DFT results

We ran PBEsol on MgBeZn4Te6 (P3m1) and found that its static relative permittivity is 10. We ran r2SCAN on Föppl-structure dilithium peroxide (+2% biaxial strain in the (11-20) plane, other dimensions held) and found that its static relative permittivity is 10.